Simulation summary

compound	space group	system	functional	remark	result
titanium disilicide (TiSi2)	Fddd	freestanding 1.07-nm-thick (001)-oriented thin film, axes a, b, c in increasing length, film of 5 atomic layers with an ordered F adsorbate layer of 5.1 atoms per nm² on top, conduction along [1-10] at 300 K	r2SCAN	not checked against measurements	ballistic conductance per unit width for a Fermi level shift of -0.2 eV 5.39 G₀/nm; ballistic conductance per unit width for a Fermi level shift of -0.1 eV 4.62 G₀/nm; ballistic conductance per unit width for a Fermi level shift of +0.1 eV 4.70 G₀/nm; ballistic conductance per unit width for a Fermi level shift of +0.2 eV 5.77 G₀/nm
4L-WSe2 in the AbA-BcB-AbA-BcB configuration	-	stacking order: bottom → top, anions: uppercase, applied field: D/ε0 out of plane, positive direction: up, geometry: fixed, step: top vacuum − bottom vacuum, bare field drop: excluded	rev-vdW-DF2	not checked against measurements	potential jump in a -2 V/nm applied perpendicular field -4592.4 mV; potential jump in a -1 V/nm applied perpendicular field -2321.6 mV; potential jump in a -0.4 V/nm applied perpendicular field -960.9 mV; potential jump in a 0 V/nm applied perpendicular field -53.5 mV; potential jump in a 0.4 V/nm applied perpendicular field 853.9 mV; potential jump in a 1 V/nm applied perpendicular field 2214.7 mV
β-Si3N4(0001) terminated with 6.0 NH2 and 6.0 NH groups per nm²	-	reaction Hf-N-H* + Si2Cl6 → Hf-N-Si(SiCl3)Cl2* + HCl (next cycle's ligand exchange; following N-H* + HfCl4 → N-HfCl3* + HCl and then N-HfCl3* + NH3 → N-HfCl2(NH2)* + HCl and then N-HfCl2(NH2)* + NH3 → N-HfCl(NH2)2* + HCl and then N-HfCl(NH2)2* + NH3 → N-Hf(NH2)3* + HCl; the grafted Hf is bonded to one N and two NH2 of the surface; SiCl3 = trichlorosilyl), A = 1.50 nm² per surface cell	RPBE//r2SCAN+rVV10	r2SCAN+rVV10 missed its lab check on barriers; a higher saddle may lie on the way; a lower path may exist	barrier height referenced to the adsorbed state 0.67 eV; transition-state energy relative to the separated reactants 0.60 eV; reverse barrier from an intermediate 0.07 eV; overall barrier height, largest energy difference between any state and a later, higher one, counting desorption 0.67 eV
o-hafnium dioxide	Pca21	O self-interstitial (O_i), charge +1, spin 1/2, about C1 symmetry, nucleus: Hf with 8 O at 2.04 to 2.30 Å, 2.19 Å from the atom with the most spin	HSE06	this charge is never the stable one; the electron may be partly the host's own	spin-up minus spin-down electron count in the atom's Voronoi cell -0.008 electrons; net p-electron spin within the atom's projector augmented-wave sphere -0.001 electrons; integrated d spin density inside the atomic PAW sphere -0.007 electrons